{"formula": "rhombohedral Zr₄C₂S", "sg": "R3̄m, #166", "xc": "r²SCAN", "Bader volume averaged over Zr sites [Å3]": 15.8, "Bader volume averaged over C sites [Å3]": 15.1, "Bader volume averaged over S sites [Å3]": 21.2}
{"formula": "InGa2Al2", "sg": "C2/m", "xc": "r²SCAN", "Bader volume averaged over In sites [Å3]": 24.3, "Bader volume averaged over Ga sites [Å3]": 24.4, "Bader volume averaged over Al sites [Å3]": 13.5}
{"formula": "Cu3CrTe2S2", "sg": "Cmm2", "xc": "r²SCAN", "Bader volume averaged over Cu sites [Å3]": 14.7, "Bader volume averaged over Cr sites [Å3]": 10.9, "Bader volume averaged over Te sites [Å3]": 36.0, "Bader volume averaged over S sites [Å3]": 26.4}
{"formula": "tetragonal Pd₄CuAu₄", "sg": "I4/mmm, #139", "xc": "r²SCAN", "Bader volume averaged over Pd sites [Å3]": 15.2, "Bader volume averaged over Cu sites [Å3]": 11.3, "Bader volume averaged over Au sites [Å3]": 17.3}
{"formula": "rhombohedral TlAg(CO₃)₂", "sg": "R3̄, #148", "xc": "r²SCAN", "Bader volume averaged over Tl sites [Å3]": 15.8, "Bader volume averaged over Ag sites [Å3]": 18.7, "Bader volume averaged over C sites [Å3]": 3.3, "Bader volume averaged over O sites [Å3]": 13.7}
{"formula": "CrPd9In2", "sg": "P4/mmm", "xc": "r²SCAN", "Bader volume averaged over Cr sites [Å3]": 10.7, "Bader volume averaged over Pd sites [Å3]": 16.3, "Bader volume averaged over In sites [Å3]": 14.5}
{"formula": "Tl4PbPu3O12", "sg": "Im-3m", "xc": "r²SCAN+U", "Bader volume averaged over Tl sites [Å3]": 25.9, "Bader volume averaged over Pb sites [Å3]": 19.5, "Bader volume averaged over Pu sites [Å3]": 13.8, "Bader volume averaged over O sites [Å3]": 13.8}
{"formula": "NaLi2PO4", "sg": "Pnma", "xc": "r²SCAN", "Bader volume averaged over Na sites [Å3]": 8.3, "Bader volume averaged over Li sites [Å3]": 3.0, "Bader volume averaged over P sites [Å3]": 2.8, "Bader volume averaged over O sites [Å3]": 16.6}
{"formula": "cubic FeCoNiAl", "sg": "F4̄3m, #216", "xc": "r²SCAN", "Bader volume averaged over Fe sites [Å3]": 11.1, "Bader volume averaged over Co sites [Å3]": 14.8, "Bader volume averaged over Ni sites [Å3]": 15.0, "Bader volume averaged over Al sites [Å3]": 5.9}
{"formula": "BaMg4AgIn2", "sg": "R-3m", "xc": "r²SCAN", "Bader volume averaged over Ba sites [Å3]": 32.4, "Bader volume averaged over Mg sites [Å3]": 10.5, "Bader volume averaged over Ag sites [Å3]": 37.8, "Bader volume averaged over In sites [Å3]": 48.7}
{"formula": "HfTa5C5", "sg": "C2/m", "xc": "r²SCAN", "Bader volume averaged over Hf sites [Å3]": 10.3, "Bader volume averaged over Ta sites [Å3]": 12.9, "Bader volume averaged over C sites [Å3]": 11.7}
{"formula": "trigonal Co₂PaO₆", "sg": "P3̄1m, #162", "xc": "r²SCAN+U", "Bader volume averaged over Co sites [Å3]": 6.7, "Bader volume averaged over Pa sites [Å3]": 15.6, "Bader volume averaged over O sites [Å3]": 11.2}
{"formula": "KCaScBr6", "sg": "P-31c", "xc": "r²SCAN+rVV10", "Bader volume averaged over K sites [Å3]": 22.0, "Bader volume averaged over Ca sites [Å3]": 13.7, "Bader volume averaged over Sc sites [Å3]": 10.4, "Bader volume averaged over Br sites [Å3]": 41.9}
{"formula": "tetragonal PdCu₃Zn₄", "sg": "P4/mmm, #123", "xc": "r²SCAN", "Bader volume averaged over Pd sites [Å3]": 16.9, "Bader volume averaged over Cu sites [Å3]": 12.7, "Bader volume averaged over Zn sites [Å3]": 12.0}
{"formula": "D019 Zr₃Al", "xc": "r²SCAN", "Bader volume averaged over Zr sites [Å3]": 20.2, "Bader volume averaged over Al sites [Å3]": 23.6}
{"formula": "monoclinic Sr₃MoO₆", "sg": "P2₁/c, #14", "xc": "r²SCAN", "Bader volume averaged over Sr sites [Å3]": 16.6, "Bader volume averaged over Mo sites [Å3]": 8.4, "Bader volume averaged over O sites [Å3]": 14.8}